Computed values

formula  symmetry  case  theory  remark  result
Al in place of one Co atom 3.0 Å below the Co/Si-terminated CoSi(100) surface  -  -  r²SCAN+rVV10 on rescaled rev-vdW-DF2 geometries  the same calculation in rev-vdW-DF2 missed its lab check on pure metals; the slab may have a lower magnetic state  segregation energy (from the like site 4.3 Å deep, negative if this site is favored) -0.46 eV
germanium  Fd$\bar{3}$m, #227  Ge-site V at the (111) ESF, charge +1  HSE06 on r²SCAN geometries (VASP)  not checked against measurements; the cell has little or no gap; the charge may not stay on the guest  segregation energy (on the site nearest the fault plane, negative if bound) -0.010 eV; segregation energy (on the lowest site near the fault, negative if bound) -0.022 eV
tungsten  Im$\bar{3}$m, #229  He in an interstitial site at the coherent twin boundary with (112) twin plane  RPBE on r²SCAN geometries  not checked against measurements; may not be converged with the cell's size  segregation energy (on the lowest site in the fault, negative if bound) -1.141 eV
Au  Fm-3m  Sn on Au's site at the top of the slip by 1/6[11-2] on (111)  RPBE on r²SCAN geometries  not checked against measurements  segregation energy (on the site nearest the fault plane, negative if bound) -0.077 eV
Ru  Fm-3m  Mo on Ru's site at the coherent twin boundary on (111)  RPBE on r²SCAN geometries  not checked against measurements; the reference site may not be converged  segregation energy (on the site nearest the fault plane, negative if bound) -0.068 eV
Pt in place of one Si atom in the top plane of the Si-terminated IrSi(011) surface  -  axes b < a < c  r²SCAN+rVV10 on rescaled rev-vdW-DF2 geometries  the same calculation in rev-vdW-DF2 missed its lab check on pure metals; reference state: a whole plane shifted sideways, so it may depend on the slab's size  segregation energy (from the like site 4.5 Å deep, negative if this site is favored) -1.07 eV
molybdenum  Im$\bar{3}$m, #229  Nb substituting for Mo at the unstable stacking fault for 1/2[11$\bar{1}$] slip on (112)  RPBE on r²SCAN geometries  not checked against measurements  segregation energy (on the site nearest the fault plane, negative if bound) 0.033 eV
rhodium  Fm$\bar{3}$m, #225  Te_Rh at the ISF on the (111) plane  PBEsol on r²SCAN geometries  not checked against measurements  segregation energy (on the site nearest the fault plane, negative if bound) -0.093 eV
silicon carbide  F$\bar{4}$3m, #216  P_Si at the ISF on the (111) plane, charge +1  HSE06 on r²SCAN geometries (VASP)  not checked against measurements; uncertain by about 0.01 eV from the potential step across the fault  segregation energy (on the site nearest the fault plane, negative if bound, from the side of the polar fault on which the guest's energy is lower) 0.163 eV; segregation energy (on the lowest site near the fault, negative if bound, from the side of the polar fault on which the guest's energy is lower) 0.020 eV
InAs  F-43m  As on In's site at the intrinsic stacking fault on (111), charge 0  r²SCAN (VASP)  not checked against measurements  segregation energy (on the site nearest the fault plane, negative if bound) -0.052 eV; change in the fault energy per 1% of sites (of the In sites, estimated for a dilute random solution) -0.9 mJ/m²
rhodium aluminide  Pm$\bar{3}$m, #221  Rh vacancy at the (110) antiphase boundary, with a shift of 1/2[1-11], after sliding sideways from the ideal structure  RPBE on r²SCAN geometries  not checked against measurements; the reference site may not be converged  segregation energy (on the site nearest the fault plane, negative if bound) 0.106 eV
RuAl  Pm-3m  Cu on Al's site at the top of the slip by [001] on (110)  RPBE on r²SCAN geometries  not checked against measurements; the straight path's top, though a path that relaxes sideways is lower  segregation energy (on the site nearest the fault plane, negative if bound) 0.254 eV; segregation energy (on the lowest site near the fault, negative if bound) -0.053 eV